Compound; Space group; Case; Method; Remark; Result
RhCoNiAl3; P4mm; Pt substituting for Rh, 1 in 4; PBEsol+DMFT; -; "largest long-lived d-shell local moment in the paramagnetic state 0.318 μB; largest instantaneous d-shell magnetic moment 1.346 μB"
rhombohedral CuInO₃; R3m, rhombohedral; (112̄0) facet, 5.1 Å thick film; PBEsol+DMFT; -; "largest long-lived d-shell local moment in the paramagnetic state 0.017 μB; largest instantaneous d-shell magnetic moment 0.884 μB"
orthorhombic LaFeSi₂; Cmcm, orthorhombic; (001) facet, 4.0 Å thick film; PBEsol+DMFT; -; "largest long-lived d-shell local moment in the paramagnetic state 1.322 μB; largest instantaneous d-shell magnetic moment 2.078 μB; ratio of the quasiparticle effective mass to the band mass 2.646"
tetragonal ScHfCoZn; P4mm, tetragonal; substitutional Zr on the Hf site, x_Zr = 25%; PBEsol+DMFT; -; "largest long-lived d-shell local moment in the paramagnetic state 0.349 μB; largest instantaneous d-shell magnetic moment 1.452 μB"
Fe13Ge3; Pm-3m; Cr substituting for Fe (site 4 of 4), 7.69% Cr; PBEsol+DMFT; -; "largest long-lived d-shell local moment in the paramagnetic state 2.309 μB; largest instantaneous d-shell magnetic moment 2.576 μB"
VCoAs; Pnma; -; PBEsol+DMFT; -; "largest long-lived d-shell local moment in the paramagnetic state 0.728 μB; largest instantaneous d-shell magnetic moment 2.027 μB"
tetragonal Ti₂SiAsTe₂; P4̄m2, tetragonal; -; PBEsol+DMFT; -; "largest long-lived d-shell local moment in the paramagnetic state 0.116 μB; largest instantaneous d-shell magnetic moment 1.613 μB; ratio of the quasiparticle effective mass to the band mass 1.140"
ZrV4IrGa2; I4/mmm; -; PBEsol+DMFT; -; "largest long-lived d-shell local moment in the paramagnetic state 0.433 μB; largest instantaneous d-shell magnetic moment 1.960 μB; ratio of the quasiparticle effective mass to the band mass 1.371"
trigonal CoAg; P3m1, trigonal; -; PBEsol+DMFT; -; "largest long-lived d-shell local moment in the paramagnetic state 1.156 μB; largest instantaneous d-shell magnetic moment 1.735 μB"
orthorhombic InMnTiS₃; Cmcm, orthorhombic; -; PBEsol+DMFT; not the ground state; "largest long-lived d-shell local moment in the paramagnetic state 3.866 μB; largest instantaneous d-shell magnetic moment 3.982 μB"
trigonal SrRu₂O₆; P3̄1m, trigonal; -; PBEsol+DMFT; -; "largest long-lived d-shell local moment in the paramagnetic state 0.790 μB; largest instantaneous d-shell magnetic moment 1.860 μB"
Ir2RhCo4Ni; P4/mmm; -; PBEsol+DMFT; -; "largest long-lived d-shell local moment in the paramagnetic state 0.489 μB; largest instantaneous d-shell magnetic moment 1.578 μB"
tetragonal Ir₃Ni; P4/mmm, tetragonal; -; PBEsol+DMFT; -; "largest long-lived d-shell local moment in the paramagnetic state 0.150 μB; largest instantaneous d-shell magnetic moment 1.061 μB; ratio of the quasiparticle effective mass to the band mass 1.184"
TaWV2S8; P3m1; -; PBEsol+DMFT; -; "largest long-lived d-shell local moment in the paramagnetic state 0.510 μB; largest instantaneous d-shell magnetic moment 1.821 μB"
trigonal Fe₇GaAl₄; P3̄m1, trigonal; -; PBEsol+DMFT; -; "largest long-lived d-shell local moment in the paramagnetic state 1.346 μB; largest instantaneous d-shell magnetic moment 2.110 μB"
SrPdSb; P-6m2; (11-20) surface, 9.1 Å film; PBEsol+DMFT; -; "largest long-lived d-shell local moment in the paramagnetic state 0.030 μB; largest instantaneous d-shell magnetic moment 0.587 μB; ratio of the quasiparticle effective mass to the band mass 1.005"
tetragonal CrTiZrN₃; I4mm, tetragonal; neutral N vacancy (next to 4 Cr, 1 Ti and 1 Zr), 30-atom supercell; PBEsol+DMFT; -; "largest long-lived d-shell local moment in the paramagnetic state 2.765 μB; largest instantaneous d-shell magnetic moment 3.139 μB"
monoclinic ordered WVS₂.₅Te₁.₅; Pm, monoclinic; -; PBEsol+DMFT; -; "largest long-lived d-shell local moment in the paramagnetic state 0.451 μB; largest instantaneous d-shell magnetic moment 1.885 μB; ratio of the quasiparticle effective mass to the band mass 1.254"
tetragonal ErRuAuSn; I4̄m2, tetragonal; -; PBEsol+DMFT; -; "largest long-lived d-shell local moment in the paramagnetic state 0.259 μB; largest instantaneous d-shell magnetic moment 1.469 μB; ratio of the quasiparticle effective mass to the band mass 1.202"
YScPt2; Fm-3m; Mn substituting for Sc, 1 in 8; PBEsol+DMFT; -; "largest long-lived d-shell local moment in the paramagnetic state 3.972 μB; largest instantaneous d-shell magnetic moment 4.039 μB"
SrCrF4; I4/mcm; -; PBEsol+DMFT; -; "largest long-lived d-shell local moment in the paramagnetic state 3.925 μB; largest instantaneous d-shell magnetic moment 3.953 μB"
monoclinic K₂Li₂RhO₄; C2/m, monoclinic; -; PBEsol+DMFT; -; "largest long-lived d-shell local moment in the paramagnetic state 0.759 μB; largest instantaneous d-shell magnetic moment 1.414 μB"
FeRhCo2; I-4m2; -; PBEsol+DMFT; -; "largest long-lived d-shell local moment in the paramagnetic state 2.154 μB; largest instantaneous d-shell magnetic moment 2.580 μB"
orthorhombic VSnS₃Se; Ima2, orthorhombic; -; PBEsol+DMFT; -; "largest long-lived d-shell local moment in the paramagnetic state 1.015 μB; largest instantaneous d-shell magnetic moment 1.962 μB"